Computed values

| crystal | symmetry | case | theory | remark | result |
|---|---|---|---|---|---|
| Co(CO)<sub>3</sub>(NO) adsorbed on Si-terminated CoSi<sub>2</sub>(111) precovered with 5.4 Co per nm² | - | 1.12 nm² cell | r2SCAN+rVV10//rev-vdW-DF2 | the same calculation in rev-vdW-DF2 missed its lab check on clean surfaces; may include the slab's own magnetism; an adsorbed state may be short-lived; it may split as it lands; it binds differently on the clean surface | adsorption energy difference from the bare surface (positive if weaker) -2.49 eV |
| oxidation of the Si-H linkage of cluster SiH(NH<sub>2</sub>)<sub>2</sub>-H (H-rich nitride/polysilazane model) by H<sub>2</sub>O<sub>2</sub> in H2O | - | 3 further explicit waters, etchant at 1 mol/L, multistep oxidation | r2SCAN-D4/SMD//B3LYP-D4 | this method missed its lab check; in ωB97M-V/SMD it lies below a neighboring minimum, so is no barrier from that side | Gibbs free energy change from the isolated reactants to the second transition state (involving 2 H transfers) at 25 °C 23.9 kJ mol⁻¹ |
| Ga-Zn-O in the amorphous phase (Ga:Zn at. ratio 5:1) | - | Ga atom (bonded to 5 O; 2.43 Å from the defect) at interstitial H (charge +1; as a hydroxyl; nearest metals Ga at 2.4 Å, Ga at 2.4 Å, Ga at 2.4 Å, Ga at 2.5 Å and Ga at 2.9 Å) | LAK on r2SCAN geometries | such values missed their lab check; a learned potential made the glass | NQCC C_Q for Ga-71 17.0 MHz |
| a-InGaZnO<sub>4</sub> (6.9 OH/nm²) | - | O atom (in Br2HOSn; bonded to H and Sn, and to Ga of the surface) of the adsorbed product of the step O-SnBr3* + H2O → O-SnBr2(OH)* + HBr (earlier: SnBr4 binds at O-H and loses Br as HBr), coverage 0.86 per nm² | r2SCAN ΔSCF on r2SCAN+rVV10 geometries | not checked against measurements; one small patch, and a learned potential made the glass; the surface is metastable, as it has a lower form; the product may have lower forms | ΔE<sub>B</sub>(O 1s) relative to O bound to 2 H in H<sub>2</sub>O(g) -2.90 eV; initial-state component of the O 1s binding energy shift with respect to O coordinated by 2 H atoms in gaseous H<sub>2</sub>O 0.27 eV; screening term in ΔE<sub>B</sub>(O 1s) relative to O bound to 2 H in H<sub>2</sub>O(g) -3.17 eV |
| solid Cr(C9H10S)(CO)3 (C9H10S has SMILES CC1SCc2ccccc21) | - | molecular crystal, space group P21, 2 formula units per primitive cell | PBE0-D4//rev-vdW-DF2 | the same calculation in rev-vdW-DF2 missed its lab check on differences between like compounds | sublimation energy excluding zero-point and thermal contributions 113.3 kJ mol⁻¹; molar enthalpy of sublimation at T = 298 K 107.7 kJ mol⁻¹; ΔE<sub>disp</sub> (D4 part of the static sublimation energy) 102.9 kJ mol⁻¹ |
| MgZnSe2 | P-4m2 | Cu on Mg's site, an ordered alloy | r2SCAN+rVV10 with HSE06 band edges | less sure for a partly filled d or f shell; the host's gap may be too narrow; this method missed its lab check | (0/+) level relative to the valence band maximum 0.37 eV; (0/+) level's depth below the conduction band minimum 2.58 eV; (-/0) level relative to the valence band maximum 1.21 eV; (-/0) level's depth below the conduction band minimum 1.73 eV |
| W<sub>2</sub>N | I4<sub>1</sub>/amd | freestanding 0.57-nm-diameter nanowire oriented along the [100] direction, 9 atoms per repeat, as W6N3, 300 K, current along the wire | RPBE on rescaled r2SCAN geometries | not checked against measurements; partly reconstructed from the ideal cut; very sensitive to the Fermi level | ballistic conductance 0.470 G₀; area-normalized ballistic conductance 0.142 ×10¹⁵ S/m²; per-area ballistic conductance ratio (G/A)/(G/A)_bulk 0.160; fraction of bulk conductivity at the same constant scattering time 0.0712; relative contribution of the majority spin channel to the total ballistic conductance 67 % |
| amorphous HfO<sub>2</sub> with a surface OH density of 6.7 nm⁻² | - | band of the bend of OH bonded to two Hf (the highest in wavenumber of 3 such; one mode per cell) at the reacting site before the step O-H* + SiMe3(NMe2) → O-SiMe3* + HNMe2, 1.2 nm² cell | rev-vdW-DF2 | not checked against measurements; one small patch, and a learned potential made the glass | IR intensity per cell with the field normal to the surface 6.9 km/mol |